Calculated properties

At the rev-vdW-DF2 level, SiH3SiH2SiH2 adsorbed on Co/Si-terminated CoSi(100) precovered with 4.3 PF3 per nm² (1.17 nm² cell) (remark: an adsorbed state may be short-lived) shows a shortest bond from adsorbate Si to surface Co of 2.28 Å, a shortest bond from adsorbate Si to surface Si of 2.86 Å, a longest Si-H bond length within the adsorbate of 1.53 Å and a longest Si-Si bond length within the adsorbate of 2.36 Å.